First-principles data

## TiCrC in R3m
MACE-MPA-0 (machine-learned potential) results
Hill-averaged shear modulus GH: 54.54 GPa
isotropic Young's modulus in the Voigt–Reuss–Hill (VRH) scheme: 147.1 GPa
elastic constant C11: 310.4 GPa
elastic constant C12: 123.5 GPa
elastic constant C13: 128.5 GPa
elastic constant C33: 159.6 GPa

## delafossite CuAlO2 in R-3m, No. 166, point defect Sb_Cu, site fraction 1/13
r2SCAN+D3(BJ) results
remark: doubtful: it includes the strain energy of another functional's geometry
substitutional energy: 1.20 eV

## Ag7Sn in Fm-3m, No. 225, neutral point defect C_i, Ag-rich limit, 32-atom supercell
r2SCAN+SOC results
remark: doubtful: it includes the strain energy of another functional's geometry
formation energy E_f: 3.88 eV

## Mn2FeAl3 in P4/mmm, No. 123, (101) surface plane, 8.1 Å thick film
PBEsol+DMFT results
largest lasting magnetic moment of any d shell in the paramagnetic regime: 3.630 μB
highest instantaneous on-site magnetic moment of the d electrons: 3.752 μB

## WSi in P4/nmm, (110) surface, 11.2 Å film
LDA results
electronic density of states near the Fermi level (within about 0.2 eV): 0.465 states/eV per atom

## ordered Sn0.5Ge6.5C in Cm, No. 8
HSE results
electronic density of states near the Fermi level (within about 0.4 eV): 0.066 states/eV per atom

## Pt3Si in C2/m, No. 12
r2SCAN+rVV10 results
electronic density of states near the Fermi level (within about 0.4 eV): 0.298 states/eV per atom

## rock-salt CrN in Fm-3m
PBEsol+DMFT results
remark: not the ground state
largest lasting magnetic moment of any d shell in the paramagnetic regime: 2.797 μB
highest instantaneous on-site magnetic moment of the d electrons: 3.014 μB

## Nb2VPd9 in P4/mmm, No. 123, neutral point defect Va_Pd (site 1 of 4), supercell of 24 atoms
GGA-PBEsol results
electronic density of states near the Fermi level (within about 0.4 eV): 1.005 states/eV per atom
spin polarisation of the electronic states near the Fermi level: 45.95 %
net magnetic moment of the simulation cell (spin only): 6.325 μB
max. atomic spin moment ms: 2.148 μB

## Fe4NiPt3 in I4/mmm, No. 139
GGA-PBEsol results
orbital moment of the most magnetic element: 0.065 μB
ΔH_mix relative to FePt (P4/mmm) and FeNi (P4/mmm): 4.858 meV/atom

## Co2NiAg in I4/mmm
GGA-PBEsol results
ΔEf: 0.33 eV atom⁻¹

## ZrCd3 in Pm-3m, No. 221, (111) surface plane, 12.5 Å thick film
HSE results
electronic density of states near the Fermi level (within about 0.2 eV): 0.624 states/eV per atom

## W3RhB3 in Cmcm, neutral B vacancy (next to 2 B), 42-atom cell
GGA-PBEsol results
electronic density of states near the Fermi level (within about 0.4 eV): 0.439 states/eV per atom

## Ti5WGe2Si2 in Cmmm, No. 65, (100) surface plane, 7.1 Å thick film
HSEsol results
calculated bandgap: 0.00 eV

## Mg2AgF5 in Cmcm, No. 63, point defect O_F (site 3 of 3), site fraction 1/30
HSE results
substitutional energy: 3.56 eV

## titanite-type CaGe2O5 in C2/c, Cu substituting for Ca, 1 in 4
r2SCANh results
remark: doubtful
calculated widest DOS gap near the Fermi level EF: 2.812 eV

## Ba2Mg6In in C2/m, (100) surface, 15.9 Å film
HSE results
calculated bandgap: 0.00 eV

## Li3Ta2NbCo3Al3 in Imm2, No. 44
GW (G0W0 from PBEsol) results
calculated bandgap: 0.90 eV

## MgLa2Cu4Si3 in C222, Al substituting for Si (5-fold site), 1 in 9
r2SCAN+SOC results
electronic density of states near the Fermi level (within about 0.4 eV): 0.456 states/eV per atom

## LiAg2PSe4 in I-42m
HSE results
strong-absorption edge at α = 10 × 10⁴ cm⁻¹: 2.819 eV
reflectivity R(λ = 589 nm): 21.14 %
index of refraction at 589 nm: 2.699
k (589 nm): 0.079
index of refraction at 193 nm: 2.239
k (193 nm): 1.316

## La2AgIn3 in P3m1, No. 156
PET-OMAD-S (machine-learned potential) results
Hill-averaged shear modulus GH: 28.92 GPa
isotropic Young's modulus in the Voigt–Reuss–Hill (VRH) scheme: 74.09 GPa
elastic constant C11: 104.2 GPa
elastic constant C12: 54.08 GPa
elastic constant C13: 35.36 GPa
elastic constant C33: 68.65 GPa

## NaHF2 in Pnnm, No. 58, (001) surface plane, 10.3 Å thick film
r²SCAN results
E_surf: 0.37 J/m^2

## Ca5Ag4Zn in P4/mmm, No. 123, (101) surface plane, 14.3 Å thick film
LDA results
electronic density of states near the Fermi level (within about 0.2 eV): 0.700 states/eV per atom

## weberite-type Na2Te2O7, point defect Ag_Na (site 1 of 2), site fraction 1/8
HSE results
remark: doubtful: it includes the strain energy of another functional's geometry
substitutional energy: 3.34 eV